compound & symmetry & case & method & remark & result & expt. \\
\hline
BeFeNiSi & F-43m & (110)-oriented surface, 3.8 Å film & GGA-PBEsol & doubtful & ⟨d_NN⟩ 2.264 angstrom; slab thickness between the outermost nuclei 2.048 angstrom; closest atom–atom distance 2.241 angstrom & - \\
PtS & P42/mmc & Cl substituting for S, 1 in 16 & rSCAN & doubtful: it includes the strain energy of another functional's geometry & ΔE_sub 1.7 eV & - \\
rhombohedral GeTe & - & (11-20)-oriented surface, 4.2 Å film & HSE06@PBE & - & calculated electronic band gap 1.0 eV & bulk GeTe (R3m): optical gap = 0.5 eV \\
HfSTe & - & Bi on the Te site in a sheet, 25% Bi & r²SCAN & - & average DOS within approximately ±0.4 eV of the Fermi level 0.274 states/eV per atom & - \\